Computed values

At the r2SCAN level, Fe15Co [Pm-3m] shows a volume of 11.6 Å³/atom.
According to r2SCAN+rVV10, monoclinic CeBr2Cl6 [C2/c] has an elastic constant (C11) of 18.3 GPa, an elastic constant (C12) of 2.9 GPa, an elastic constant (C13) of 4.8 GPa, an elastic constant (C22) of 20.3 GPa, an elastic constant (C23) of 6.7 GPa and an elastic constant (C33) of 19.2 GPa.
At the HSE06 level, orthorhombic C8H8O4W [Aea2] shows a theoretical least direct gap of 4.15 eV, a theoretical band gap with spin-orbit coupling of 4.03 eV and a theoretical least direct gap with spin-orbit coupling of 4.03 eV.
According to r2SCAN+rVV10, monoclinic Na3Nd2TmTe6 (sodium neodymium thulium telluride) [C2/m] has a mean Bader basin volume (Na) of 10.1 Å³, a mean Bader basin volume (Nd) of 21.2 Å³, a mean Bader basin volume (Tm) of 16.7 Å³ and a mean Bader basin volume (Te) of 49.1 Å³.
At the r2SCAN level, monoclinic intermetallic Ba2Sr2Pd3 [C2/m] shows an elastic constant (C44) of 20.0 GPa, an elastic constant (C55) of 10.0 GPa, an elastic constant (C66) of 7.1 GPa, an elastic constant (C15) of 3.4 GPa, an elastic constant (C25) of 0.2 GPa and an elastic constant (C35) of -10.3 GPa.
According to r2SCAN, tetragonal Nb2CrSi2 (niobium chromium silicide) [P4/mbm] has a unscreened plasma energy of free electrons of 2.74 eV, a least unscreened plasma energy over polarisations of 2.40 eV, a lowest plasmon of 20.01 eV, a sunlight absorbed by an opaque piece of 46 %, a daylight through a 10 nm film of 22 % and a width of hyperbolic range of 0.00 eV.
At the r2SCAN level, tetragonal intermetallic HfTi2Ta [P4/mmm] shows an energy of formation of 0.05 eV/atom.
At the r2SCAN+rVV10 level, monoclinic Ra2Cu2PaSe5 (radium copper protactinium selenide) [C2/m] shows a mean Bader basin volume (Ra) of 30.2 Å³, a mean Bader basin volume (Cu) of 14.6 Å³, a mean Bader basin volume (Pa) of 21.1 Å³ and a mean Bader basin volume (Se) of 31.6 Å³.
At the r2SCAN level, CsK2Yb(PO4)2 [P-3m1] shows a magnetisation of 0.054 T.
According to HSE06, triclinic YbB2O4Cl [P-1] has a theoretical band gap of 3.02 eV.
At the r2SCAN level, monoclinic intermetallic ScZrAg6 [C2/m] shows a width of hyperbolic range of 0.00 eV and a mean interband ε2 from 800 to 2500 nm of 36.
At the r2SCAN level, Sc4Ga2Al5 [P2/m] shows an interband ε2 (0.5 eV) of 77, an interband ε2 (0.75 eV) of 37, an interband ε2 (1 eV) of 28, an interband ε2 (1.25 eV) of 22, an interband ε2 (1.5 eV) of 19 and an interband ε2 (2 eV) of 20.